DFT results

Ba2Sn4Bi5 (space group C2/m) by r2SCAN+rVV10 → ΔEf -0.3 eV/atom
HfHo2Cs2Te6 (space group C2/m) by r2SCAN+rVV10 → ΔEf -1.5 eV/atom
Pd6Ca2P (space group R-3m) by r2SCAN → ΔEf -0.8 eV/atom
PuScO4 (space group R-3m) by r2SCAN+U → ΔEf -3.4 eV/atom
Pd5IrSc6 (space group Cmmm) by r2SCAN → ΔEf -1.0 eV/atom
Bi2MnZr3Sc3 (space group P-62m) by r2SCAN → ΔEf -0.4 eV/atom
Pu2CuKCl8 (space group P-1) by r2SCAN+rVV10 → ΔEf -2.1 eV/atom
C13H18N2OS (space group Cc) by r2SCAN+rVV10 → ΔEf -0.1 eV/atom